Calculated properties

r2SCAN+rVV10 predicts that SnHfSiGeO8 (space group I-4, no. 82) (remark: doubtful: it includes the strain energy of another functional's geometry) has a mixing energy relative to HfSnGe2O8 and HfSnSi2O8 in the I-4 structure of 10.38 meV per atom.